Computed values

- o-phase Hf0.5Zr0.5O2(100) on an amorphous SiO2 layer, added Al atom (bonded to 4 O at 1.76 to 1.89 Å; 1.6 Å into the orthorhombic Hf0.5Zr0.5O2 from the interface) at an O vacancy with 2 Al in place of Hf and Zr beside it (charge +2; 1.2 Å into the orthorhombic Hf0.5Zr0.5O2 from the interface) in a stack: PBEsol ΔSCF on HSE06 geometries (remark: atoms' shifts narrowly missed their lab check; one small model of the interface; the alloy is an ordered stand-in) core-level Al 2p binding energy (from the valence band maximum of orthorhombic Hf0.5Zr0.5O2, calibrated to one measured line) 73.26 eV
- monoclinic HfO2(010) film contacted on both sides by Mo(110), added Al atom (bonded to 1 O at 1.93 Å and 8 Mo at 2.71 to 3.14 Å; in the electrode's outer plane) at Al on Mo's site (in the electrode's outer plane) in a stack: r²SCAN ΔSCF (remark: atoms' shifts narrowly missed their lab check; one small model of the interface; the oxide's binding energies are probably too high) Al 2p BE (vs. E_F, calibrated to one measured line) 72.95 eV
- W(110)/amorphous SiO2/W(110) with an excess of 1.8 O atoms nm⁻², added Al atom (bonded to 4 O at 1.72 to 1.83 Å; 3.0 Å into the amorphous SiO2 from the electrode's outer plane) at Al on Si's site (3.0 Å into the amorphous SiO2 from the electrode's outer plane) in a stack: LAK ΔSCF on r²SCAN geometries (remark: atoms' shifts narrowly missed their lab check; one small model of the interface; the stack has a lower, rebuilt form; includes a wider rearrangement of the stack; the oxide's binding energies are probably too high) Al 2p BE (vs. E_F, calibrated to one measured line) 74.93 eV
- Mo(110)/amorphous Al2O3/Mo(110) with an excess of 6.2 O atoms nm⁻², Al atom (bonded to 5 O at 1.81 to 1.94 Å; bonded to the added O; 2.6 Å into the amorphous Al2O3 from the electrode's outer plane) at interstitial O (1.1 Å outside the electrode's outer plane) in a stack: PBEsol ΔSCF on r²SCAN geometries (remark: atoms' shifts narrowly missed their lab check; one small model of the interface; the stack has a lower, rebuilt form; the oxide's binding energies are probably too high) Al 2p BE (vs. E_F, calibrated to one measured line) 75.14 eV